DFT results

1. amorphous InGaZnO4 (cooled at 270 K/ps), Ga atom (bonded to 4 O; 3.87 Å from the defect) at an O vacancy holding one H (charge -1; as H on metal; the missing O was bonded to 1 In, 1 Ga and 2 Zn; nearest metals Ga at 1.9 Å, In at 2.2 Å, Zn at 2.2 Å, Zn at 2.7 Å and Zn at 3.6 Å): r²SCAN (remark: not checked against measurements; a learned potential made the glass; it may ionize in a larger cell; metals trap two of the electrons, and in HSE06 such forms are almost never as stable as charge +1; without the cell's charged background, about 0.2 eV higher per unit of positive charge; with the core hole its sign may differ) ΔE<sub>B</sub>(Ga 1s, initial state) with respect to the pristine-film Ga average -0.21 eV, initial-state Ga 1s core-level binding energy shift relative to the same atom in the defect-free structure -0.19 eV